MgCdZnO3 [P3m1] by r²SCAN+D4 (remark: doubtful: it includes the strain energy of another functional's geometry) -> alloy formation enthalpy from the P-3m1 parent compounds Mg2ZnO3 and Cd2ZnO3 26.68 meV/atom